- amorphous InGaZnO4 (cooled at 3 K/ps), In atom (bonded to 5 O; 2.57 Å from the defect) at an O vacancy holding two H (charge +2; as one H on metal and a hydroxyl; the missing O was bonded to 3 In and 1 Zn; nearest metals In at 2.1 Å, In at 2.1 Å, In at 2.6 Å, Zn at 2.7 Å and Ga at 3.2 Å): r2SCAN (remark: not checked against measurements; a learned potential made the glass; without the cell's charged background, about 0.2 eV higher per unit of positive charge; with the core hole its sign may differ) initial-state indium 1s core-electron binding energy minus its mean value in the film without defects 0.41 eV, In 1s BE shift (initial state only, same atom, defective minus pristine) 0.43 eV